Calculations on the homogeneous gas reaction PtCl2(CO)2 + H → PtCl(CO)2 + HCl (abstraction by H) with ωB97X-D3(BJ) yield an activation entropy at 298 K and 1 bar (from separated reactants, doublet path) of -83.3 J/(mol K) and a zero-point contribution to the activation enthalpy (from separated reactants, doublet path) of 11.1 kJ/mol.

Calculations on the gas-phase reaction CoCp(CO)2 + Si(OH)4 → Co(OSi(OH)3)(CO)2 + CpH (second reactant: a molecular model of a silanol, in a model with no Si-H; surface modeled: silica) with PW6B95-D3(BJ)//ωB97X-D3(BJ) (remark: not checked against measurements; part of the path wasn't followed, so the barrier may be higher) yield an activation enthalpy at 298 K (from separated reactants, singlet path) of 142.7 kJ/mol.

With r2SCAN-D4/SMD//B3LYP-D4, we obtain for the Ge-Ge bond-breaking step in germanium etching by aqueous F⁻ (cluster model Ge(GeH3)F2-GeH3) (3 further explicit waters, etchant at 1 mol/L, associative path) (remark: this method missed its lab check; no saddle was found, so a constrained structure stands in for it) a Gibbs energy of the first transition state relative to the separated reactants (Ge-F forms, 25 °C) of 30.9 kJ/mol.

With rev-vdW-DF2, we obtain for a substitutional Ag atom in the topmost atomic layer of the stepped Ru(10-15) surface (remark: this method missed its lab check on pure metals) a substitution energy (Ag taken from solid Ag, Ru returned to solid Ru) of -0.34 eV and a segregation energy (from the like site 3.9 Å deep, negative if this site is favored) of -2.02 eV.

Calculations on a rutile cell of 24 TiO2 formula units with 2 Ti replaced with Y and 1 O atom removed (lowest arrangement found, stress-free, space group P1) with r2SCAN+rVV10 (remark: not checked against measurements; the rutile cell can't hold a distortion that may lower it) yield an effective coordination number of Y of 6, a largest displacement of Y from its ideal site of 0.15 Å and a largest displacement of O from its ideal site of 0.40 Å.

Calculations on an O atom (bonded to C, and to Ge of the surface) of intact adsorbed HCOOH on bare Ge(100) slab with p(2×2) dimer buckling (coverage 0.78 per nm²) with PBEsol ΔSCF on r2SCAN+rVV10 geometries (remark: not checked against measurements; less sure, as electrons probably drifted into a level that the hole pulls down) yield a core-level O 1s binding-energy shift (relative to O bonded to C in gaseous HCOOH) of -0.99 eV.

With PBEsol, we obtain for the (-203) twin boundary in β-Ga2O3 (remark: from thin grains and few k-points, so it can be tenths of an eV off; the two grains' band edges are offset, which narrows the gap; may depend on the cell's size) a calculated band gap of 1.60 eV.

With ωB97M-V//ωB97X-D3(BJ), we obtain for gaseous MoI5 (name: molybdenum pentaiodide) (remark: not checked against measurements) a vertical ionization energy of 8.32 eV.